DFT results

compound; space group; case; method; remark; result
monoclinic La2NaO6Ta; P2_1/c; -; r2SCAN meta-GGA; -; "clamped-ion dielectric permittivity ε(∞) 4.20; ionic dielectric constant 22.2; refractive index n 2.05; refractive index anisotropy (Δn) 0.063; reflectance R (hν < Eg) 0.118; αe 17.1 Å³ per formula unit"
AgMnCr4S8; F-43m; at 600 K; r2SCAN meta-GGA; "metallic, and in good metals electrons carry most of the heat; the lattice part leaves out scattering by electrons, so may be too high"; "lattice thermal conductivity κL 3.8 W m-1 K-1; lattice thermal conductivity κl in the absence of isotopic disorder 3.8 W m-1 K-1; lattice thermal conductivity at a grain size of 100 nm 2.3 W m-1 K-1; phononic thermal diffusivity 1.8 mm²/s; constant-volume volumetric heat capacity ρc_v 2.17 MJ/(m³ K); heat-capacity-weighted mean anharmonic linewidth relative to frequency (%) 1.8"